First-principles data

According to HSE06 hybrid DFT, Ga on Al's site next to interstitial H in alpha-Al2O3 (space group R-3c) (charge 0, spin 1/2, about C3 symmetry) (remark: this charge is never the stable one) has a net spin magnetization summed over all Al sites of 0.01 electrons, a net spin magnetization summed over all Ga sites of 0.01 electrons, a net spin magnetization summed over all H sites of 0.64 electrons and a net spin magnetization summed over all O sites of 0.35 electrons. At the r2SCAN on HSE06 geometries level, a pair made of Zr-site Al and Hf-site W in HfZrO4 (space group Pc) (polar orthorhombic, Hf–Zr ordered on alternate (001) planes, defect charge -1, spin 1, roughly C1-symmetric) shows a net spin magnetization summed over all Al sites of 0.01 electrons, a net spin magnetization summed over all Hf sites of 0.03 electrons, a net spin magnetization summed over all O sites of 0.42 electrons, a net spin magnetization summed over all W sites of 1.48 electrons and a net spin magnetization summed over all Zr sites of 0.06 electrons.